First-principles data

DFT (PBEsol) gives tetragonal ordered AcOBr$_{0.25}$Cl$_{0.75}$ in I4mm an E$_{form}$ of -3.20 eV per atom.